DFT results

At the HISS level, Os on the Si site in alpha-quartz SiO₂ (space group P3₂21) (total spin moment of 2 μB in the 0 charge state and 3 μB in the -1 charge state, with a metastable structure in the 0 charge state) shows a mass-weighted displacement ΔQ between the charge states (0/-1) of 3.08 amu^½ Å and a largest displacement of an atom between the charge states (0/-1) of 0.28 Å.
According to HSE06 hybrid DFT, Se on the N site in β-Si₃N₄ (space group P6₃/m) (N site, CN = 3 (Si), d_avg = 1.73 Å, M = 1 μB (q = 0), 0 μB (q = -1)) (remark: one charge is never the lowest (negative U)) has a mass-weighted displacement ΔQ between the charge states (0/-1) of 2.24 amu^½ Å and a largest displacement of an atom between the charge states (0/-1) of 0.38 Å.
According to r2SCAN meta-GGA, Zn on Si's site next to interstitial Ni in diamond cubic Si (space group Fd-3m) (net spin 2 μB at charge 0 and 1 μB at charge -1) (remark: the spin is unsure) has a mass-weighted displacement ΔQ between the charge states (0/-1) of 1.43 amu^½ Å and a largest displacement of an atom between the charge states (0/-1) of 0.09 Å.
At the DD-r²SCAN level, a C-site vacancy in 4H-SiC (space group P6₃mc) (at a cubic (k) C lattice site, total spin moment 0 μB in the +2 charge state and 1 μB in the +1 charge state) shows a mass-weighted displacement ΔQ between the charge states (+2/+1) of 1.61 amu^½ Å and a largest displacement of an atom between the charge states (+2/+1) of 0.17 Å.